- MnAuS2 in P63/mmc: r2SCAN meta-GGA energy of formation -0.61 eV per atom
- RbGa<sub>3</sub> in I-4m2: r²SCAN+rVV10 energy of formation -0.23 eV per atom
- PbGd<sub>8</sub>O<sub>13</sub> in C2/m: r2SCAN meta-GGA energy of formation -3.46 eV per atom
- ordered Ge<sub>0.75</sub>Si<sub>1.25</sub>B<sub>5</sub> in P1: r2SCAN meta-GGA energy of formation 0.00 eV per atom
- La<sub>6</sub>GaTe<sub>5</sub> in P-3m1: r²SCAN+D4 energy of formation -1.62 eV per atom
- Ta<sub>8</sub>C<sub>5</sub> in P6<sub>3</sub>mc: r2SCAN meta-GGA energy of formation -0.63 eV per atom
- CuMg(OH)4 in P21/c: r²SCAN+U+rVV10 energy of formation -1.42 eV per atom
- LiCuO<sub>2</sub> in C2/m, no spin: r²SCAN+U+rVV10 energy of formation -1.22 eV per atom
- MgZn<sub>2</sub>As<sub>2</sub> in P-3m1: r²SCAN+rVV10 energy of formation -0.43 eV per atom
- SrCuZnGaS<sub>4</sub> in P3<sub>1</sub>: r2SCAN meta-GGA energy of formation -1.18 eV per atom
- Pb<sub>10</sub>Ir<sub>6</sub>O<sub>27</sub> in R3m: r2SCAN meta-GGA energy of formation -1.08 eV per atom
- Sc<sub>2</sub>Te<sub>2</sub>Se in R-3m: r2SCAN meta-GGA energy of formation -1.54 eV per atom